Simulation summary

D022 TaPd3 [I4/mmm]; PBEsol (remark: not checked against measurements); product of bulk resistivity and electron mean free path for current along a, with constant mean free path 14.0 ×10⁻¹⁶ Ω m²; c-axis ρ₀λ figure of merit in the constant-mean-free-path approximation 17.2 ×10⁻¹⁶ Ω m²; directionally averaged resistivity–mean free path product, constant-λ approximation 14.9 ×10⁻¹⁶ Ω m²
Nb3Al2N [P4_132], geometry optimized at the r²SCAN level; HSE06; resistivity–mean free path product, constant-λ approximation 43.3 ×10⁻¹⁶ Ω m²
AuAl [P21/m]; TASK (remark: not checked against measurements); (ρλ)_xx along a, constant mean free path 19.5 ×10⁻¹⁶ Ω m²; ρλ product (constant mean free path), yy, along b 15.2 ×10⁻¹⁶ Ω m²; (ρλ)_zz, constant mean free path 9.86 ×10⁻¹⁶ Ω m²; ρλ product (constant mean free path), xz 0.838 ×10⁻¹⁶ Ω m²; directionally averaged resistivity–mean free path product, constant-λ approximation 13.7 ×10⁻¹⁶ Ω m²
CsCl-type LuHg, geometry optimized at the r²SCAN level; r2SCAN+SOC; resistivity–mean free path product, constant-λ approximation 12.7 ×10⁻¹⁶ Ω m²